PBE0-D3(BJ) run on gas-phase reaction SiH3(OtBu) → SiH2(OtBu) + H finished: d_reactant(Si-H), leaving ligand = 1.490 Å, Wiberg-Mayer bond order to the leaving group (total) = 0.91, k_rel (relaxed force constant) of the bond undergoing dissociation = 274 N/m, q_Bader(leaving ligand) in the reactant = -0.69 e, electronic dissociation energy to unrelaxed fragments = 384 kJ mol⁻¹
PBE0-D3(BJ) run on gas-phase reaction SiH → Si + H finished: d_reactant(Si-H), leaving ligand = 1.531 Å, Wiberg-Mayer bond order to the leaving group (total) = 0.99, k_rel (relaxed force constant) of the bond undergoing dissociation = 234 N/m, q_Bader(leaving ligand) in the reactant = -0.71 e, electronic dissociation energy to unrelaxed fragments = 299 kJ mol⁻¹